Calculations on Al$_{2}$As$_{3}$Ga in P3m1 (biaxial ε$_{∥}$ = +2.4%, (0001) plane) with MGGAC yield a calculated band gap of 2.0 eV.

Calculations on HfO$_{2}$Se$_{2}$Zr in Pmm2 (under 2 GPa pressure) with rSCAN yield a volume of 19 Å³/atom.

Calculations on Al$_{2}$Co$_{3}$ in R$\bar{3}$m ([0001] axis strained uniaxially by -1.6%) with EAM (force field) yield an energy relative to the unstrained cell of 1.234 meV/atom and a uniaxial stress, positive in tension of -1.767 GPa.

With HISS, we obtain for BaNiS$_{3}$ in P6$_{3}$/mmc (remark: doubtful) a calculated smallest direct gap of 0.983 eV.

Calculations on Zn5S3Se2 in R3m (-1.5% uniaxial strain along [0001]) with mBJ yield an electron effective mass of 0.24 m_e.

With r2SCAN, we obtain for Lu$_{2}$S$_{7}$Zr$_{2}$ in Fd$\bar{3}$m (remark: doubtful) a hole mass (harmonic mean over directions) of 0.502 m_e.

Calculations on Fe$_{8}$MnNi in P3m1 with r2SCAN yield a calculated band gap of 0.0 eV.

With TASK, we obtain for BiCa$_{2}$O$_{6}$Os in R$\bar{3}$ a calculated band gap of 1.0 eV.

Calculations on CaFeTeO6 in P312 (spins up-up-down) with PBEsol (remark: doubtful) yield an energy relative to the parallel start of 5.135 meV per Fe atom.

Calculations on Mo$_{4}$Nb$_{5}$W in P4/mmm with PET-OMat-S (machine-learned potential) yield an elastic constant C44 of 39.93 GPa, a Poisson's ratio (Hill average) of 0.380, a longitudinal speed of sound in a polycrystal of 5.352 km/s, a transverse speed of sound in a polycrystal of 2.357 km/s and an elastic Debye temperature of 308.3 K.

Calculations on CrAu8 in I4/mmm with PBEsol yield a formation energy of 0.0 eV/atom.

With r²SCAN+D3(BJ)-ATM, we obtain for AlB$_{2}$ in P6/mmm ([1$\bar{1}$00] axis strained uniaxially by -2%) a volume of 8 Å³/atom.

Calculations on CO$_{2}$ in P2$_{1}$/c with HSE06 (remark: doubtful) yield an electron effective mass of 1.26 m_e.

Calculations on Ni8CuAg in P4/m (on the lattice of Pt8CuAg) with HSE06 yield a density of states within about 0.2 eV of the Fermi level of 0.327 states/eV per atom, a spin polarisation near the Fermi level of -16.87 % and a largest spin moment on one atom of 1.034 μB.

Calculations on MgPb$_{2}$S$_{5}$Sn$_{2}$ in R3m (under 4 GPa pressure) with HSE06 yield a density of states within about 0.2 eV of the Fermi level of 0.015 states/eV per atom.

Calculations on Ti6PdPt in Pm-3 with EAM (force field) yield a shear modulus (Hill average) of 26.31 GPa, a Young's modulus (Hill average) of 73.86 GPa, an elastic constant C11 of 235.3 GPa, an elastic constant C12 of 73.94 GPa, an elastic constant C44 of 9.48 GPa and a Poisson's ratio (Hill average) of 0.404.